Simulation summary

- ZnSnP₁₄ [#62], interstitial H atom: r²SCAN, against HSE06's band edges donor ionization energy ΔE_D from the conduction band edge 0.48 eV, defect acceptor level above the valence band edge 1.40 eV, deepest defect transition level, from the nearer of the VBM and CBM 0.48 eV
- Pb4PtTi3O12 [R3c], Tl on Pb's site: r²SCAN, against HSE06's band edges donor ionization energy ΔE_D from the conduction band edge 1.98 eV, defect acceptor level above the valence band edge 1.04 eV, deepest defect transition level, from the nearer of the VBM and CBM 1.04 eV